DFT results

ZrPtSe4 (space group No. 10), at 8 gigapascals
functional: r²SCAN+D3(BJ)
a: 5.610 Å
cell parameter along the b axis: 3.687 Å
cell length c: 5.877 Å
density ρ: 8.241 g cm⁻³
nearest-neighbor distance averaged over all atoms: 2.545 Å
average distance from the Zr site to its 6 nearest neighbors: 2.635 Å

In2GaSe3, freestanding sheet, -0.5% uniaxial strain along the shortest lattice vector
functional: HSE06@PBE
IP: 6.3 eV

CdSnPbCl6 (space group No. 149)
functional: GGA-PBE
theoretical smallest direct gap: 1.788 eV

TiNbC2 (space group No. 166)
functional: revPBE
theoretical energy gap: 0.0 eV